First-principles data

MACE-MPA-0 (machine-learned potential) predicts that cubic K2SiF6 (space group Fm-3m) (+1.5% uniaxial strain along [111]) has an E_strained − E_unstrained of 0.249 meV/atom and a longitudinal stress in uniaxial tension (+) or compression (−) of 0.326 GPa.
MACE-MPA-0 (machine-learned potential) predicts that TiIrO₄ (space group Pmmm, no. 47) (under uniaxial strain of +2% in the [010] direction) has an E_strained − E_unstrained of 4.199 meV/atom and a longitudinal stress in uniaxial tension (+) or compression (−) of 6.050 GPa.
PET-OMat-S (machine-learned potential) predicts that Sn₃SiO₈ (space group P2, no. 3) (under uniaxial strain of +1% in the [100] direction) has an E_strained − E_unstrained of 0.603 meV/atom and a longitudinal stress in uniaxial tension (+) or compression (−) of 1.788 GPa.
PET-OMAD-S+D3(BJ) (machine-learned potential) gives HfGeSiN4 (space group Cm) (+2.4% biaxial strain in the (001) plane) an E_strained − E_unstrained of 16.37 meV/atom and a ⟨σ_∥⟩ (tension positive) of 9.908 GPa.